{"compound": "ordered Ta0.5Nb1.5Ni", "space_group": "Amm2", "method": "DFT-PBEsol", "min. optical phonon freq. at Γ (imag. as negative) [cm^-1]": 114.5}
{"compound": "CdI2-type nickel dioxide", "method": "r2SCAN+D3(BJ)", "min. optical phonon freq. at Γ (imag. as negative) [cm^-1]": 531.3, "directionally averaged lattice thermal conductivity κL at 300 K [W/mK]": 252.2, "lattice thermal conductivity κ⊥ (normal to c) at 300 K [W/mK]": 376.3, "κL along the c axis at 300 K [W/mK]": 3.889, "average lattice thermal conductivity of the isotopically pure crystal at 300 K [W/mK]": 307.2}
{"compound": "ordered Mo0.75W0.25N", "space_group": "P-6m2", "system": "-1.6% uniaxial strain along [11-20]", "method": "DFT-PBEsol", "min. optical phonon freq. at Γ (imag. as negative) [cm^-1]": 118.4}
{"compound": "RbAuO2", "space_group": "C2/m", "method": "DFT-PBEsol", "min. optical phonon freq. at Γ (imag. as negative) [cm^-1]": 62.60, "average ε∞": 4.222, "absorption edge at α = 10 μm⁻¹ [eV]": 3.312, "optical reflectivity at a wavelength of 589 nm [%]": 17.01, "refractive index at 589 nm": 2.403, "imaginary part of the refractive index at 589 nm": 0.022}
{"compound": "Sb4Se3", "space_group": "R-3m", "system": "+2% uniaxial strain along [1-100]", "method": "r2SCAN+D3(BJ)", "min. optical phonon freq. at Γ (imag. as negative) [cm^-1]": 24.38}
{"compound": "manganese aluminum boride MAB phase", "system": "-2% uniaxial strain along [100]", "method": "DFT-PBEsol", "min. optical phonon freq. at Γ (imag. as negative) [cm^-1]": 207.9}
{"compound": "Au3Cu", "space_group": "Pm-3m", "system": "-1.5% uniaxial strain along [111]", "method": "DFT-HSE06", "min. optical phonon freq. at Γ (imag. as negative) [cm^-1]": 83.38}
{"compound": "In3BN3P", "space_group": "P3m1", "system": "-2% biaxial strain in the (11-20) plane", "method": "DFT-r2SCAN", "min. optical phonon freq. at Γ (imag. as negative) [cm^-1]": 55.34}
{"compound": "rock-salt lead(II) sulfide", "system": "+2% biaxial strain in the (111) plane", "method": "PET-OMAD-S (machine-learned potential)", "min. optical phonon freq. at Γ (imag. as negative) [cm^-1]": 48.97}
{"compound": "dihafnium sulfide", "space_group": "P63/mmc", "system": "-1.2% biaxial strain in the (10-10) plane", "method": "MACE-MPA-0 (machine-learned potential)", "min. optical phonon freq. at Γ (imag. as negative) [cm^-1]": 60.72}
{"compound": "InGa5As6", "space_group": "P31m", "system": "+1.5% uniaxial strain along [11-20]", "method": "MACE-MPA-0 (machine-learned potential)", "min. optical phonon freq. at Γ (imag. as negative) [cm^-1]": 54.68}
{"compound": "Na2ZnGeSeS3", "space_group": "Cm", "method": "DFT-r2SCAN", "min. optical phonon freq. at Γ (imag. as negative) [cm^-1]": 77.73, "average ε∞": 4.776, "static refractive index n(0) averaged over directions": 2.185}
{"compound": "TlGaF6", "space_group": "R-3", "method": "DFT-r2SCAN", "min. optical phonon freq. at Γ (imag. as negative) [cm^-1]": 120.7, "average ε∞": 2.554, "static refractive index n(0) averaged over directions": 1.598, "birefringence n∥ − n⊥ relative to the optic axis": 0.023}
{"compound": "HfSn2SSe5", "space_group": "P3m1", "method": "r2SCAN+rVV10", "min. optical phonon freq. at Γ (imag. as negative) [cm^-1]": 17.79}
{"compound": "Zr2Se", "space_group": "P63/mmc", "system": "+1% biaxial strain in the (11-20) plane", "method": "GFN1-xTB (tight binding)", "remark": "doubtful: it relaxed to a cell whose proportions differ from the given one's by over 8%", "min. optical phonon freq. at Γ (imag. as negative) [cm^-1]": 30.22}
{"compound": "Ag2CuSi", "space_group": "P4/mmm", "method": "DFT-PBEsol", "min. optical phonon freq. at Γ (imag. as negative) [cm^-1]": 86.06}